* α-cristobalite SiO2(101) with 4.9 single silanols per nm², etch step (*O)3SiF + H2O(g) → (*O)2SiF(OH) + *OH (H2O breaking the Si-O back bond; biaxially strained by +4%), 1.76 nm² cell: transition-state theory on HSE06-D3(BJ)//r2SCAN+rVV10 (remark: r2SCAN+rVV10 missed its lab check on barriers; a higher saddle may lie on the way; the reference surface relaxed to a lower form) log₁₀ of the barrier-crossing rate (s⁻¹ per free site) from the gas phase at 25 °C and 1 Torr -13.8, log₁₀ of the barrier-crossing rate (s⁻¹ per free site) from the gas phase at 250 °C and 1 Torr -7.0, log₁₀ of the barrier-crossing rate (s⁻¹ per free site) from the gas phase at 600 °C and 1 Torr -3.3, decadic logarithm of the barrier-crossing rate constant in s⁻¹ from the adsorbed state at 25 °C -13.6, decadic logarithm of the barrier-crossing rate constant in s⁻¹ from the adsorbed state at 250 °C -2.5, decadic logarithm of the barrier-crossing rate constant in s⁻¹ from the adsorbed state at 600 °C 3.5
* Ge(100)-(2×1), with one OH and one H on each dimer, and every OH on the same side of the row, reaction O-H* + InMe3 → O-InMe2* + CH4 (first ligand exchange), 1.28 nm² cell: transition-state theory on r2SCAN+rVV10 (remark: this method missed its lab check on barriers) log10 r (r in s⁻¹ per free site), from the gas phase at 1 Torr and 200 °C 2.9, log10 r (r in s⁻¹ per free site), from the gas phase at 1 Torr and 300 °C 2.4, log10 r (r in s⁻¹ per free site), from the gas phase at 1 Torr and 400 °C 2.0, log k (base 10, s⁻¹) referenced to the adsorbed state, T = 100 °C 3.8, log k (base 10, s⁻¹) referenced to the adsorbed state, T = 200 °C 5.8, log k (base 10, s⁻¹) referenced to the adsorbed state, T = 300 °C 7.0